Computed values

1. near-interfacial H_i defect in the a-HfO2/single-layer WS2 heterostructure, 6.0 Å into the amorphous HfO2 from interface 1, bonded to 1 O at charge +1, bonded to 2 Hf at charge -1: r2SCAN+rVV10 (remark: one site in one model; a metastable level in HSE06; the same calculation in HSE06 missed its lab check) transition level above valence band of monolayer WS2 (0/-1) 1.00 eV